## HfSnSe2Te2 in C2/m, +2% biaxial strain in the (100) plane
r²SCAN+D3(BJ) results
energy relative to the unstrained cell: 5.427 meV/atom
mean in-plane stress, positive in tension: 1.345 GPa